First-principles data

We ran r2SCAN on Mn2FeIr2CoAl2 (P-4m2) and found that its highest spin moment of any atom is 3.463 μB.

When TaTiW2 (Pmmm) (3 + 3 superlattice) is calculated with PET-MAD-S 1.6 (machine-learned potential), the average volume per atom is 16.5 A^3/atom.

When K2InGaS4 (P1) (2:2 superlattice) is calculated with PBEsol (remark: doubtful: the cells may differ in a second way, such as a distortion that only some of them made, so their differences needn't come from the stated change), the electron effective mass m* is 0.39 mₑ.

We ran PBEsol on CoRuCuAl2 (Pmn21) (2:2 superlattice) and found that its average volume per atom is 12.2 A^3/atom.

We ran HSE06 on a sheet of Mn2Ga2Se5 (2L, θ = 180°, Se aligned over a deeper Se atom) (remark: doubtful) and found that its calculated band gap is 0.46 eV.

We ran SevenNet-0 (machine-learned potential) on Cr2HfZrTa2C6 (Pmm2) (1:1 superlattice) and found that its formation energy per atom is -0.42 eV atom⁻¹.

When IrRh2Ga3 (P4/mmm) is calculated with r2SCAN, the formation energy per atom is -0.63 eV atom⁻¹.

We ran PBEsol on Hf2Zr2RuRh3 (Amm2) (1 + 1 superlattice) and found that its average volume per atom is 17.3 A^3/atom.